Simulation summary

compound; space group; case; method; remark; result
P21/c-phase Hf₀.₅Zr₀.₅O₂ with 12.5% of cation sites Gd, 6.25% of cation sites Ge and 3.12% of O sites vacant to compensate charge; -; cell and ions relaxed to zero stress, single Hf₁₃Zr₁₃Gd₄Ge₂O₆₂ SQS cell; DFT (LDA); not checked against measurements; energy relative to the polar orthorhombic Pca2_1 phase -14.3 meV per formula unit
Pca2_1 Hf₀.₅Zr₀.₅O₂ (111) slab in vacuum (2 cation layers); -; polar axis: c, cation order: alternating Hf/Zr planes, in-plane lattice: relaxed, areas: as cut, adsorbates: none, face labels: by as-cut polarization; r²SCAN+rVV10; "not checked against measurements; the film left that phase as it relaxed, and what it became depends on the search"; "mean cation Bader charge Q_B in cation layer 1 from the positively polarised surface 2.66 e; mean cation Bader charge Q_B in cation layer 2 from the positively polarised surface 2.66 e"
L12 Pt₃Lu; Pm3̄m, No. 221; relaxed using the r2SCAN functional; LAK; -; ρ₀λ figure of merit in the constant-mean-free-path approximation 10.4 ×10⁻¹⁶ Ω m²
wurtzite GaN with Mg on 16.7% of the cation sites and Si on 16.7% of the cation sites; -; (0001) film at +2% biaxial strain, one quasi-random Ga32Mg8Si8N48 cell; DFT-r2SCAN; not checked against measurements; electromechanical coupling coefficient k_t² 4.3 %
AlN (wurtzite), Mg content 16.7% and Zr content 16.7% of cation sites; -; (0001) film, ε_xx = ε_yy = +1%, single SQS cell (Al₃₂Mg₈Zr₈N₄₈); r²SCAN+rVV10; -; "V per cation 23.15 Å³; ratio of the c to the a lattice parameter 1.522; average internal cell parameter u, in units of c 0.3956; half the trace of the in-plane stress tensor (tensile positive) 3.0 GPa"
interstitial Tl in amorphous Si₃N₄; -; defect charge +1, ensemble average over cells; DD-PBE0 on r²SCAN geometries; "not checked against measurements; a learned potential made the glass; the guest binds to a flaw of the glass in some cells; a lower path may be missing"; barrier for 10 Å migration out of its deepest site 6.16 eV
clean (111) surface of copper in comparison with amorphous SiO₂ bearing 4.1 OH per square nanometer; -; "initial uptake of pentakis(dimethylamido)tantalum after the inhibitor butanethiol (100 Pa; a layer with a one-molecule gap in each cell wherever it stays), p_precursor = 10 Pa"; transition-state theory on optB88-vdW//r²SCAN+rVV10 (no better than guessing on published processes); "r2SCAN+rVV10 missed its lab check on sticking probabilities; first steps on ideal surfaces, not a film's selectivity; one patch of a glass that a learned potential made; the limits are for a further step that takes 1 s or no time; the slab has a lower form; this approach missed its lab check on selectivity; uptake on Cu(111) is rough"; "lower bound on the uptake rate on Cu(111) relative to that on SiO₂ at 150 °C, as log10 -32.5; lower bound on the uptake rate on Cu(111) relative to that on SiO₂ at 250 °C, as log10 -27.4; upper limit of log10 of the uptake rate on Cu(111) over that on SiO₂ at 150 °C -24.1; upper limit of log10 of the uptake rate on Cu(111) over that on SiO₂ at 250 °C -20.6"
acid hydrolysis of the Si–N bond in the silicon nitride cluster model Si(NHSiH₃)(NH₂)₂-NHSiH₃ by H₃O⁺ in aqueous solution; -; 3 additional explicit water molecules, 1 M etchant, associative mechanism; LC-ωPBE-D3(BJ)/SMD//B3LYP-D4; "this method missed its lab check; in ωB97M-V/SMD it lies below a neighboring minimum, so is no barrier from that side"; "Gibbs free energy of TS3 (3 H transfers) relative to the separated reactants at 25 °C -5.8 kJ/mol; relative Gibbs energy of TS4 (hydrogen transfer, 25 °C, separated reactants taken as zero) -1.2 kJ/mol"
amorphous Si₃₆N₂₂C₂₈H₅₄ (SiCN:H, [H] = 39 at.%); -; reaction Si-H + NH3 → Si-NH2 + H2 of one molecule with one Si-H bond, H bound to 1 Si is displaced from Si with 2 H and 2 C ligands, at a single representative 1.49 Å bond; r²SCAN+rVV10; "this method missed its lab check on reaction energies; the glass is a bond-switching model; includes a lasting rearrangement of the glass"; reaction energy (relative to the gas-phase molecule and pristine glass, by-product in the gas phase, negative if exothermic) -0.41 eV
gaseous SiH2(PMe3); -; name: dihydrido(trimethylphosphine)silicon; r²SCAN-D4//ωB97X-D3(BJ); "not checked against measurements; the ion is at best metastable; a dipole-bound anion wouldn't show in this basis"; adiabatic electron affinity for forming the anion as weakly bound fragments -0.31 eV
polar Pca2₁ phase of HfO₂ with 3.12 cat.% Mg and compensating vacancies on 1.56% of O sites; -; (111) layer under equibiaxial strain of +3%, one Hf₃₁MgO₆₃ special quasi-random cell, domain-wall-free switching with interchange of spacer and polar sublayers; DFT-PBEsol; not checked against measurements; "ΔE between final and initial polarization states, E_final − E_initial, with dopants kept on their original sites 9.1 meV per formula unit; c-axis spontaneous polarization, half the polarization change on switching 42.0 μC cm⁻²"
formation of [Mn(NO₃)(H₂O)₅]⁺ from [Mn(H₂O)₆]²⁺ and NO₃⁻ with release of H₂O in aqueous solution; -; ligand, in any protonation state: nitrate; ωB97M-V/SMD//B3LYP-D4 with no outer waters; "this method missed its lab check; the method's mean absolute error on like measurements is 8.1 log units"; "log10 of the association constant at 25 °C 1.5; ΔG°_rxn(25 °C) -8.5 kJ/mol"
bare W(110); -; "reaction HfCl4 → HfCl3* + Cl* at a full inhibitor layer of bis(dimethylamino)dimethylsilane (bound by SiMe2(NMe2)2 → SiC4H12N* + C2H6N*; 1.3 per nm²), 1.48 nm² cell, gas at 10 Pa"; transition-state theory on r²SCAN+rVV10; "not checked against measurements; from a constrained structure, not a true saddle; the inhibitors move aside, over an unknown barrier; the top may be a constrained point on the way into the layer; with estimated vibrations"; "Arrhenius activation energy E_a with the adsorbed state as initial state, T = 250 °C 0.19 eV; log10 of the prefactor of the reaction from the adsorbed state in s⁻¹ at 250 °C 12.1; log10 k_fwd (k_fwd in s⁻¹, adsorbed reactant) at 250 °C 10.3; log10 of the backward rate constant (s⁻¹) at 250 °C 3.2; lg(r_f / s⁻¹) per site, reverse reaction excluded, T = 250 °C 1.1"
H_i defect in amorphous In-Ga oxide, cation ratio In:Ga = 3:1; -; averaged over O sites with 2 In + 1 Ga neighbours; DFT-r2SCAN; "a learned potential made the glass; not checked against measurements"; energy referenced to the average over O sites, charge +1 -0.16 eV
aqueous cleavage of the Si-C bond of Si(OH)3-C≡CH (a cluster model of a low-k film, as made or after a plasma) by acid hydrolysis with H3O⁺; -; 3 additional explicit water molecules, 1 M etchant, associative mechanism; DLPNO-CCSD(T)/CBS//B3LYP-D4 plus ωB97M-V/SMD solvation; "this method missed its lab check; the change with temperature is unreliable; probably too high, as the hydronium must stay beside the bond"; "log10 of the per-bond transition state theory rate in s⁻¹ at 80 °C in 1 M etchant -12.8; log10 of the per-bond transition state theory rate in s⁻¹ at 160 °C in 1 M etchant -10.0"
hydrogen adatom on the Si-terminated (111) facet of C54-type TiSi₂ already carrying 15.4 adsorbed Si atoms per nm²; -; in-plane cell area 1.82 nm²; rev-vdW-DF2; "the surface itself rearranges; the layer rearranges into a lower form than its reference; the layer is metastable"; shortest interfacial H–Si bond, adsorbate H to surface Si 1.50 angstrom
oxygen vacancy (V_O) in the vicinity of the HfO₂/Si(001) interface; -; depth 2.7 Å in a-HfO₂ from interface 1, top Si(001) face/HfO₂, site bound to 3 Hf; HISS; "one site in one model; one charge is only metastable; the same calculation in HSE06 missed its lab check"; E(+1/0) − E_V, with E_V of Si 1.54 eV
thiophene adsorbed on amorphous SiO2 with 2.1 OSiMe3 and 2.1 OH per nm²; -; molecular adsorption, coverage 0.69 nm⁻²; r²SCAN+rVV10; "one small patch, and a learned potential made the glass; the surface is metastable, as it has a lower form"; shortest nonbonded S···O distance between adsorbate S and surface O 3.31 angstrom
a shorted capacitor of wurtzite AlN (0001) between Pt(111) electrodes; -; 6 cation planes thick, fcc Pt strained to fit the film, abrupt single-domain model; PBEsol on r²SCAN+rVV10 geometries; "not checked against measurements; the film is so thin that its interfaces distort its middle; an electrode reconstructed"; electric field across the film thickness (negative when opposing the polarisation) 0.1 MV/cm
transition state of the gas-phase reaction CoCp(CO) + HOSiH2OSiH2OH → CoH(OSiH2OSiH2OH)Cp(CO); -; "singlet path; second reactant: a molecular model of a pair of neighbouring silanols; surface modeled: silica"; ωB97X-D3(BJ); -; "absolute value of the imaginary frequency 1201 cm-1; Hirshfeld charge of the first reactant fragment 0.21 e"
interstitial H₂ in a-InGaZnO with In:Ga:Zn = 10:1:1; -; relative to H₂ in the gas phase, for E_F at the conduction band minimum; DFT-HSE06; "a learned potential made the glass; not checked against measurements"; std. dev. of E_form among sites neighboring voids where H₂ does not dissociate (charge 0) 0.16 eV
gas-phase dissociative electron attachment e⁻ + TiCp(OH)3 → TiCp(OH)2⁻ + OH; -; -; ωB97M-V//ωB97X-D3(BJ); "not checked against measurements; a ground state's spin is unsure"; minimum energy thermochemically required for the reaction at 0 K 3.82 eV
tetragonal (P42/nmc) ZrO2 with Sr on 3.12% of the cation sites and compensating vacancies on 1.56% of the O sites; -; clamped to the polar phase's (001) plane at 0% biaxial strain, in its own lowest orientation, one quasi-random Zr31SrO63 cell; DFT-r2SCAN; "not checked against measurements; the tetragonal cell has distorted in this method"; "shortest cell edge in the pseudocubic setting 5.078 angstrom; intermediate pseudo-cubic cell parameter 5.131 angstrom; longest pseudocubic lattice constant 5.297 angstrom"
tetragonal SrTiO₃(001) exposing a bare TiO₂ surface plane; -; "etch step *Ti + *OH + HCl(g) → *Ti-Cl + H2O(g) (HCl turning OH into H2O, with its Cl going to Ti; once the site has reacted with 1 HCl), surface area of 1.21 nm² per cell"; ωB97M-V//r²SCAN+rVV10; not checked against measurements; "energy of adsorption before the reaction step (negative if bound) -0.78 eV; energy of reaction between the separated reactants and the separated products 0.40 eV; minimum ΔE_rxn over the sites sampled (separated reactants → separated products) 0.09 eV; energy of the adsorbed product state with respect to the separated reactants -0.96 eV"